## K2HgSiTe4 (I-42m, no. 121), Ga-on-Hg substitution (GaHg), 1 out of 4
HSE results
calculated widest band gap in the vicinity of the Fermi level: 1.284 eV
calculated energy separation between the highest filled and lowest empty states: 0.000 eV